First-principles data

1. amorphous Ga-Zn oxide (Ga:Zn = 2:1), O atom (neighbours Ga at 1.84 Å (which has 4 O), Ga at 1.84 Å (4 O), Zn at 2.05 Å (4 O); 2.13 Å from the defect) at an O vacancy (charge +2; the missing O was bonded to 1 Ga and 2 Zn; nearest metals Ga at 1.9 Å, Zn at 2.9 Å, Ga at 2.9 Å, Zn at 3.0 Å and Zn at 3.1 Å): LAK ΔSCF on r2SCAN geometries (remark: not checked against measurements; a learned potential made the glass; without the cell's charged background, about 0.2 eV higher per unit of positive charge) core-level O 1s binding-energy shift (relative to its element's mean in the defect-free film) 0.27 eV
2. amorphous HfO2 with 6.7 OH per nm², C atom (bonded to O and 2 C, and to O of the surface) of intact adsorbed hexafluoroacetylacetone (enol), coverage 0.84 per nm²: r2SCAN ΔSCF on r2SCAN+rVV10 geometries (remark: not checked against measurements; one small patch, and a learned potential made the glass; at best metastable, as a reacted form is lower; a bond of the surface opens) core-level C 1s binding-energy shift (relative to C bonded to O and 2 C in gaseous Hhfac, 1.31, 1.36 and 1.52 Å from its heavy neighbours) -0.81 eV, initial-state part of the C 1s shift (relative to C bonded to O and 2 C in gaseous Hhfac, 1.31, 1.36 and 1.52 Å from its heavy neighbours) 0.18 eV, final-state (screening) part of the C 1s shift (relative to C bonded to O and 2 C in gaseous Hhfac, 1.31, 1.36 and 1.52 Å from its heavy neighbours) -0.99 eV
3. amorphous In-Ga-Zn oxide (In:Ga:Zn = 5:1:3), Ga atom (neighbours O at 1.80, 1.84 and 1.91 Å; H at 1.65 Å; nearest metal Zn at 3.15 Å; 1.65 Å from the defect) at an O vacancy holding one H (charge -1; as H on metal; the missing O was bonded to 2 In, 1 Ga and 1 Zn; nearest metals Ga at 2.0 Å, In at 2.2 Å, In at 2.2 Å, Zn at 2.3 Å and In at 3.4 Å): LAK on r2SCAN geometries (remark: such values missed their lab check; a learned potential made the glass; it may ionize in a larger cell; metals trap two of the electrons, and in HSE06 such forms are almost never as stable as charge +1) quadrupole coupling C_Q of ⁷¹Ga -20.3 MHz, field-gradient asymmetry η 0.07
4. monoclinic GaInO4Zn (No. 10), defect pair of an O interstitial and H in an interstitial position, C1-symmetry configuration with q = +1, row-wise Ga–Zn order: PBEsol at r2SCAN's lattice bond length H-O (at the defect) 1.015 Å, distance H···O (to the nearest acceptor that the defect's H faces) 1.677 Å, bond length O-O (at the defect) 1.444 Å
5. β-Si3N4 (P63/m), C on N's site next to interstitial H, charge -1, spin 1/2, on the N site with 3 Si at a mean 1.74 Å, about Cs symmetry, nucleus: Si with 4 N at 1.70 to 1.73 Å, 3.12 Å from the atom with the most spin: DD-PBE0 on HSE06 geometries (remark: this charge is never the stable one; the isotropic part lacks core polarization) isotropic ²⁹Si hyperfine coupling a -125 MHz, axial ²⁹Si hyperfine coupling b (A∥ = a + 2b) -6.08 MHz
6. CCNH2* dissociation into CNH2* and C* on Co(0001): rev-vdW-DF2 (remark: not checked against measurements) reaction energy (each species adsorbed separately) 0.13 eV
7. (0001) face of ruthenium with 25% of its hcp hollows filled by oxygen in a 2×2 superstructure, Si atom (in C6H14NSi; bonded to N, and to O and 2 Ru of the surface) of reacted SiH3(NiPr2) (split into C6H14NSi (on O and Ru) and 3 × H (on Ru)), at a coverage of 0.99/nm²: r2SCAN on r2SCAN+rVV10 geometries (remark: other products may be lower) Bader charge of Si (ground state) 2.27 e, Bader charge of Si (with the core hole, counting its charge) 1.73 e, adsorbate's gain of Bader electrons with the core hole (which overstates the charge transfer) 1.39
8. Ga/P co-substituted rutile TiO2 (1 Ga and 1 P per 8 f.u., each replacing one Ti), most stable configuration found, cell and ions fully relaxed, P1 symmetry, ideal rutile axes (a ≤ b): DFT-LDA (remark: not checked against measurements; functionals give different space groups; undoped rutile TiO2 comes out much too soft; includes local shifts around the defects) mean polar displacement of Ti along a 0.023 Å, mean polar displacement of Ti along b 0.010 Å, mean polar displacement of Ti along c 0.026 Å
9. two-atom system of uncharged Rb and Hf in free space, lowest-lying electronic state obtained: scalar-relativistic r2SCAN energy of the next electron configuration found above the lowest (2.6 Å apart) 0.28 eV, energy of the next electron configuration found above the lowest (2.8 Å apart) 0.28 eV, energy of the next electron configuration found above the lowest (3 Å apart) 0.30 eV
10. monoclinic B4C (No. 8), W in an interstitial position: r2SCAN with HSE06 band edges (remark: a lower state may be missing) highest stable charge 2 e
11. polar o-phase (Pca21) ZrO2 (011) film with 8 layers of metal ions and vacuum on both sides, clean slab at +3% equibiaxial strain, polar axis along [001], surfaces named for the initial (as-cut) polarization direction: r2SCAN+rVV10 (remark: not checked against measurements; the film left that phase as it relaxed, and what it became depends on the search) mean bond length of O bound to 3 cations (at the polarization's negative face) 2.19 Å, mean Bader charge of O bound to 3 cations (at the polarization's negative face) -1.32 e
12. substitutional N on the O site in amorphous In-Zn-O (In:Zn = 1:3), site: O, original first shell: 3 Zn at 1.95/2.00/2.03 Å + 1 In at 2.05 Å: HSE06 hybrid DFT (remark: a learned potential made the glass; not checked against measurements, and a related check on crystals missed; a single hole may be bound too weakly; one site in one model) effective correlation energy U -0.48 eV
13. borophosphosilicate glass with three B and two P to 14 Si (modelled as Si28B6P4O75), reaction B-O + H2O → B-OH + H-O of one molecule with one B-O bond, at one 1.37 Å bond picked for a low transition state, with the attacked B bonded to 3 O, and the leaving O to 1 B and 1 Si at an angle of 123° to the bond: r2SCAN+rVV10 (remark: this method missed its lab check on reaction energies; the glass is a bond-switching model; other bonds change too) reaction energy (from the free gas and the empty glass, negative if favourable) -0.41 eV
14. amorphous Si28B24N54C8H10 cell representing SiBCN with 8 at.% H, one CH4 molecule: transition-state theory on PBE0-D3(BJ) on r2SCAN+rVV10 geometries (remark: not checked against measurements; the glass is a bond-switching model; may hold only below about 10^5 Pa; for the intact gas, which may also react with the glass; uncertain by an order of magnitude or more; a real film may be far more permeable) log10 of the permeability in mol/(m s Pa) (dilute gas, 25 °C, median over 5 cells) -47.7
15. e + PHCl2 → Cl + PHCl+ + 2e (dissociative ionization, gas phase): PBE0-D3(BJ)//ωB97X-D3(BJ) (remark: not checked against measurements) thermochemical threshold energy at 0 K 12.51 eV
16. an adlayer of N(CH3)2 on Mo(111), 1.2 nm² cell: optB88-vdW//rev-vdW-DF2 mean formation energy per adsorbate (0.8 per nm², against CH4(g), NH3(g) and H2(g)) 0.47 eV, mean formation energy per adsorbate (1.7 per nm², against CH4(g), NH3(g) and H2(g)) 0.45 eV, mean formation energy per adsorbate (2.5 per nm², against CH4(g), NH3(g) and H2(g)) 0.43 eV, mean formation energy per adsorbate (3.3 per nm², against CH4(g), NH3(g) and H2(g)) 0.51 eV, mean formation energy per adsorbate (4.2 per nm², against CH4(g), NH3(g) and H2(g)) 0.59 eV, mean formation energy per adsorbate (5.0 per nm², against CH4(g), NH3(g) and H2(g)) 0.71 eV